Computed values

Ba4Ag3Sn (space group Pmm2) by r²SCAN -> elastic constant (C11) 39.3 GPa, elastic constant (C12) 16.3 GPa, elastic constant (C13) 18.2 GPa, elastic constant (C22) 45.8 GPa, elastic constant (C23) 16.2 GPa, elastic constant (C33) 34.3 GPa
Ti4AlAsN2 (space group P-6m2) by r²SCAN -> shear modulus 114 GPa, Young's modulus 280 GPa, Poisson ratio 0.23, density 5.13 g/cm³, hydrostatic bulk modulus 171 GPa, universal anisotropy index 0.20
Ti3Ni5 (space group P4/mmm) by r²SCAN -> shear modulus 57.3 GPa, Young's modulus 156 GPa, Poisson ratio 0.36, density 7.28 g/cm³, hydrostatic bulk modulus 186 GPa, universal anisotropy index 3.4
Au3NbTe2Se2 (space group Cmm2) by r2SCAN+rVV10 -> volume 28.4 Å³ per atom
Mn2RhI6 (space group C2/m) by r2SCAN+U+rVV10 -> net moment 0.00 μB per atom
ZrNiAs2 (space group P4/nmm) by r²SCAN -> electrons per atom (filled shells, Zr 4d) 3.1, band centre from the Fermi level (filled shells, Zr 4d) -3.06 eV, electrons per atom (filled shells, Ni 3d) 8.9, band centre from the Fermi level (filled shells, Ni 3d) -1.97 eV, electrons per atom (filled shells, As 4s) 1.6, band centre from the Fermi level (filled shells, As 4s) -11.89 eV
GaCrCl2F (space group P4/mmm) by r2SCAN+U -> largest spin moment within a sphere 3.04 μB
Na3PuV2Se6 (space group C2/m) by r²SCAN -> mean Bader charge (Na) 0.85 e, mean Bader charge (Pu) 1.75 e, mean Bader charge (V) 1.36 e, mean Bader charge (Se) -1.17 e
Co3Pt5 (space group P4/mmm) by r²SCAN -> magnetisation 0.84 T, spin polarisation at Fermi level -51 %
V4O5F7 (space group P1) by r2SCAN+U -> electrons per atom (filled shells, V 3d) 2.9, band centre from the valence band top (filled shells, V 3d) -3.75 eV, electrons per atom (filled shells, O 2p) 4.6, band centre from the valence band top (filled shells, O 2p) -3.42 eV, electrons per atom (filled shells, F 2p) 5.6, band centre from the valence band top (filled shells, F 2p) -4.83 eV
Mg4InBi (space group P4/mmm) by r²SCAN -> shear modulus 28.1 GPa, Young's modulus 68.4 GPa, Poisson ratio 0.22, density 4.35 g/cm³, hydrostatic bulk modulus 40.3 GPa, universal anisotropy index 0.06
Cu2PtSi (space group Imm2) by r²SCAN -> mean Bader charge (Cu) 0.21 e, mean Bader charge (Pt) -0.97 e, mean Bader charge (Si) 0.56 e
Mn2AsO6 (space group P4_2/mnm) by r2SCAN+U -> density 5.37 g/cm³
NbVGaC (space group P-3m1) by r²SCAN -> volume 13.2 Å³ per atom
Ni3Ir (space group Pm-3m) by r²SCAN -> states at the Fermi level 1.36 per eV per atom
B11 TiAg (space group P4/nmm) by r²SCAN -> states at the Fermi level per eV per atom of its element (Ti 3d) 0.69, states at the Fermi level per eV per atom of its element (Ag 4d) 0.031